Computed values

The Zn interstitial in 1T-HfS2 was studied in HSE06, where its nearest-neighbour distance dNN of Zn (neighbour: S), charge +2 equals 2.52 Å.